SiB6CP6 in R3m
functional: r²SCAN+rVV10
formation energy from the elements: -0.43 eV atom⁻¹

AlGeAsO$_{6}$ in Pmn2$_{1}$
functional: r²SCAN+rVV10, averaged at 300 K
avg. m$_{h}$*: 1.45 m₀

Li3AgMgBeAl4Se2S8 in P1
functional: r²SCANh
magnetic moment: 0.00 μ_B/atom

RbBa$_{2}$Ni$_{5}$Ge$_{5}$ in P4/nmm
functional: r²SCAN+rVV10
crystal density: 5.76 g/cm³
E$_{hull}$ (compound itself excluded from the hull): 49 meV per atom
cohesive energy E$_{c}$: 4.27 eV atom⁻¹
DOS at the Fermi level: 0.56 per eV per atom